Calculated properties

At the r2SCAN+rVV10 level, C$_{4}$H$_{12}$Cl$_{2}$CuN$_{20}$ (space group P4nc) shows an other spins edge below the valence band top of 0.41 eV and an other spins edge above the conduction band bottom of 2.03 eV.

At the r2SCAN+U level, MgNiSnO(PO$_{4}$)$_{2}$ (space group Pnma) shows an other spins edge below the valence band top of 0.64 eV and an other spins edge above the conduction band bottom of 0.01 eV.

According to r2SCAN+U+rVV10, MoF5 (space group C2/c) has an other spins edge below the valence band top of 2.48 eV and an other spins edge above the conduction band bottom of 0.54 eV.

At the r2SCAN+U level, InCrO$_{3}$ (space group R-3) shows an other spins edge below the valence band top of 1.48 eV and an other spins edge above the conduction band bottom of 0.13 eV.